Computed values

formula & system & functional & remark & formation energy in charge state +1 [eV] \\
\hline
N occupying the oxygen site in amorphous 1:1:4 In-Ga-Zn oxide & at an O site originally bonded to Ga at 1.83 Å, Zn at 1.98 Å, In at 2.05 Å, Fermi level at the conduction band minimum, against ½N2 and ½O2 & HSE06 (relaxed in HSE06) & a learned potential made the glass; not checked against measurements, and a related check on crystals missed; one site in one model; includes a lasting rearrangement of the glass & 4.95 \\